Bi2Mn2O3Se2 (I4/mmm); r2SCAN; density 7.89 g/cm3; E<sub>hull</sub> (compound itself excluded from the hull) 123 meV/atom; E<sub>coh</sub> per atom 3.93 eV/atom; total density of states (TDOS) at E<sub>F</sub> 0.02 per eV per atom
TlOs<sub>2</sub>Mn<sub>4</sub>Te<sub>2</sub> (No. 139); r2SCAN; density 9.65 g/cm3; E<sub>coh</sub> per atom 4.21 eV/atom; total density of states (TDOS) at E<sub>F</sub> 0.357 per eV per atom
MnV (No. 221); PBEsol; density 7.70 g/cm3; total density of states (TDOS) at E<sub>F</sub> 0.30 per eV per atom